First-principles data

Crystal, Symmetry, Case, Theory, Remark, Conduction-band effective mass [m₀]
KAgMnCl6, No. 149, -, SCAN+rVV10, doubtful, 4.31
AgAlGeO4, I-4, -1.2% biaxial strain in the (001) plane, GGA-PBEsol, -, 0.69